Q: What does r²SCAN give for Pd$_{3}$Ta$_{2}$Se$_{8}$ (Pbam) (temperature: 300, carriers: holes, doping: 19)?
A: The ratio of the maximum p-type power factor along the best axis to the worst-axis power factor at the same carrier concentration (AMSET, 300 K) is 52.3, the figure of merit zT at 300 K and optimal hole doping, using an assumed value of κ$_{l}$ is 0.19, the deformation potential E$_{def}$ of the valence band is 1.6 eV, the clamped-ion permittivity ε$_{∞}$ used for AMSET transport calculations is 11.9, the ε$_{s}$ (AMSET input) is 13.7 and the effective polar optical phonon energy ħω_po is 15 meV.

Q: What does r²SCAN give for CdZnGe2P4 (I-4) (temperature: 300, carriers: holes, doping: 19)?
A: The ratio of the maximum p-type power factor along the best axis to the worst-axis power factor at the same carrier concentration (AMSET, 300 K) is 1.0, the deformation potential E$_{def}$ of the valence band is 1.6 eV, the clamped-ion permittivity ε$_{∞}$ used for AMSET transport calculations is 10.8, the ε$_{s}$ (AMSET input) is 12.8 and the effective polar optical phonon energy ħω_po is 42 meV.